Computed values

An O atom (neighbours In at 2.04 Å (which has 4 O), In at 2.06 Å (5 O), In at 2.24 Å (6 O); 3.23 Å from the defect) at an O vacancy (charge +1; the missing O was bonded to 3 In and 1 Zn; nearest metals Zn at 1.8 Å, In at 2.0 Å, In at 2.3 Å, In at 2.5 Å and Ga at 3.6 Å) in InGaZnO4 with an amorphous structure was studied in HSE06 on r2SCAN geometries (remark: not checked against measurements; a learned potential made the glass; this form is never the stable one in HSE06), where its oxygen-17 isotropic hyperfine coupling (HFC) equals -36.0 MHz, its smallest-magnitude principal value of the ¹⁷O hyperfine tensor equals -24.6 MHz, its oxygen-17 principal hyperfine parameter A of intermediate magnitude equals -24.9 MHz and its ¹⁷O hyperfine tensor eigenvalue of greatest magnitude equals -58.6 MHz.